Calculated properties

Calculations on La2IrAuSi2 (Imm2) (-3% uniaxial strain along [100]) with DFT-PBEsol yield a largest Au–ligand distance in the first coordination shell of 2.515 angstrom and a mean ε<sub>trans</sub> of 0.969 %.

With DFT-PBE, we obtain for CsAuAgCl<sub>3</sub> (Ama2, No. 40) (biaxial ε<sub>∥</sub> = +3.6%, (001) plane) a largest Au–ligand distance in the first coordination shell of 2.328 angstrom and a (001) out-of-plane strain of -0.651 %.

Calculations on Au<sub>2</sub>CuSn<sub>3</sub> (Cmc2<sub>1</sub>, No. 36) (biaxial ε<sub>∥</sub> = +2%, (001) plane) with DFT-PBE yield a largest Au–ligand distance in the first coordination shell of 3.084 angstrom and a (001) out-of-plane strain of -1.208 %.

With DFT-r2SCAN, we obtain for AuCu<sub>3</sub>Sn<sub>4</sub> (C2, No. 5) (biaxial ε<sub>∥</sub> = +1%, (001) plane) a largest Au–ligand distance in the first coordination shell of 2.825 angstrom and a (001) out-of-plane strain of -1.004 %.

With DFT-PBEsol, we obtain for CoAuGeSi (Pmn2<sub>1</sub>, No. 31) (biaxial ε<sub>∥</sub> = -1.2%, (010) plane) a largest Au–ligand distance in the first coordination shell of 2.902 angstrom and a (010) out-of-plane strain of 1.394 %.

Calculations on Pt<sub>2</sub>AuAg (P2/m, No. 10) (biaxial ε<sub>∥</sub> = -0.75%, (001) plane) with DFT-PBEsol yield a largest Au–ligand distance in the first coordination shell of 2.850 angstrom and a (001) out-of-plane strain of 0.748 %.

Calculations on ZrAu<sub>4</sub> (Pnma, No. 62) with DFT-PBE yield a largest Au–ligand distance in the first coordination shell of 3.026 angstrom.

Calculations on AuAg<sub>2</sub>Sn (Pmm2, No. 25) (biaxial ε<sub>∥</sub> = -0.8%, (010) plane) with DFT-PBEsol yield a largest Au–ligand distance in the first coordination shell of 3.043 angstrom and a (010) out-of-plane strain of 0.835 %.

With DFT-PBEsol, we obtain for PdAuSn8 (C222) (+1.6% uniaxial strain along [010]) a largest Au–ligand distance in the first coordination shell of 2.889 angstrom and a mean ε<sub>trans</sub> of -0.532 %.

Calculations on CoAuSe<sub>4</sub> (P2<sub>1</sub>/c, No. 14) (biaxial ε<sub>∥</sub> = +1%, (001) plane) with DFT-PBE yield a largest Au–ligand distance in the first coordination shell of 3.018 angstrom and a (001) out-of-plane strain of -0.774 %.

Calculations on AuSn<sub>4</sub> (Ccce, No. 68) (-1.2% [001] uniaxial strain) with DFT (LDA) yield a largest Au–ligand distance in the first coordination shell of 2.868 angstrom and a mean ε<sub>trans</sub> of 0.346 %.

Calculations on Au<sub>3</sub>InBi (P2/m, No. 10) (biaxial ε<sub>∥</sub> = -2%, (001) plane) with DFT-PBEsol yield a largest Au–ligand distance in the first coordination shell of 3.542 angstrom and a (001) out-of-plane strain of 3.242 %.